Computed values

Calculations on a Zn atom (bonded to 3 O; 3.51 Å from the defect) at an O vacancy (charge 0; the missing O was bonded to 2 In and 1 Zn; nearest metals Zn at 1.7 Å, In at 1.8 Å, In at 2.2 Å, Zn at 2.7 Å and Zn at 3.1 Å) in amorphous-phase InGaZnO<sub>4</sub> with HSE06 on r2SCAN geometries (remark: such values missed their lab check; a learned potential made the glass) yield a C_Q (e²qQ/h) of ⁶⁷Zn of 52.8 MHz.